r2SCAN ΔSCF gives N on S's site next to Ta on Mo's site in 2H-MoS2 in P63/mmc (2H polytype, at the measured lattice, charge 0, atom: Ta with 1 N at 2.02 Å and 5 S at 2.45 to 2.49 Å, part of the defect) (remark: such values missed their lab check, which had only other elements; the frozen core may make Ta's shifts 10 to 20% too large) a Ta 4f binding energy minus that of tantalum substituting for molybdenum in charge state -1 of 0.41 eV, an initial-state contribution to the Ta 4f core-level shift relative to substitutional Ta on the Mo site in charge state -1 of 0.43 eV and a final-state screening term in ΔE_B(Ta 4f) relative to Ta_Mo(q = -1) of -0.02 eV.

PBEsol ΔSCF on r2SCAN geometries predicts that a lanthanum–tantalum defect pair (La_{Hf}–Ta_{Hf}) in ordered Hf0.5Zr0.5O2 in Pc (polar orthorhombic phase, Hf and Zr in alternate (001) planes, charge -2, atom: Ta with 7 O at 1.99 to 2.46 Å, part of the defect) (remark: such values missed their lab check, which had only other elements; the ground state's spin is unsure; the frozen core may make Ta's shifts 10 to 20% too large; less sure, as charge may have moved towards the hole) has a Ta 4f binding energy minus that of tantalum substituting for hafnium in charge state +1 of -2.00 eV.